Crystal & Space group & Theory & Result \\
\hline
KNaAu$_{2}$S$_{4}$ & C2/m, #12 & HSE06 hybrid DFT & calculated smallest valence-to-conduction band separation at the same k-point 2.17 eV; theoretical density 4.74 g/cm³; formation energy with respect to competing phases 36 meV/atom \\
FrTlLu$_{2}$Se$_{4}$ & P2/m, #10 & HSEsol & calculated smallest valence-to-conduction band separation at the same k-point 2.41 eV; theoretical density 7.75 g/cm³; formation energy with respect to competing phases 19 meV/atom \\
Tl$_{2}$AgTaS$_{4}$ & Cm, #8 & HSE06 hybrid DFT & calculated smallest valence-to-conduction band separation at the same k-point 2.52 eV \\
K$_{2}$PdBr$_{2}$Cl$_{2}$ & C2, #5 & r2SCAN meta-GGA & calculated smallest valence-to-conduction band separation at the same k-point 1.80 eV \\
CsLuSn & P4/nmm, #129 & HSE06 hybrid DFT & calculated smallest valence-to-conduction band separation at the same k-point 1.27 eV \\
copper niobium sulfide & I222, #23 & HSE06 hybrid DFT & calculated smallest valence-to-conduction band separation at the same k-point 2.43 eV \\
BaBiO$_{2}$Br & C2/m, #12 & HSE06 hybrid DFT & calculated smallest valence-to-conduction band separation at the same k-point 4.74 eV \\
NaLaS$_{4}$ & P4/nbm, #125 & HSE06 hybrid DFT & calculated smallest valence-to-conduction band separation at the same k-point 2.70 eV \\